Calculated properties

compound  symmetry  functional  Voigt–Reuss–Hill shear modulus [GPa]  aggregate Young's modulus Y (VRH) [GPa]  Poisson's ratio νH in the Hill approximation  polycrystalline longitudinal elastic wave velocity vl [km/s]  transverse acoustic velocity vT in polycrystalline form [km/s]  Debye temperature (elastic) [K]
Co3Cu8  C2/m  EAM (force field)  55.17  145.3  0.317  4.810  2.491  366.4